DFT results

[MS1] pyrite-type GeN2 [Pa-3]: computed band gap = 3.02 eV
[r2SCAN meta-GGA] W [Pm-3n], In_W (12-fold site), substitution level 1/32: lattice constant a = 5.062 Å, mean distance from the doped site to its 12 nearest neighbours = 2.869 Å, change in volume per atom = 0.481 %
[PBEsol+DMFT] TiTaO4 (010) [P2/c], 11.3 Å thick film: largest lasting moment of a d shell in the paramagnet = 0.935 μB, largest instantaneous moment of a d shell = 1.327 μB
[WC] HfGeO4 (100) [P-421m], 9.2 Å thick film: computed band gap = 3.08 eV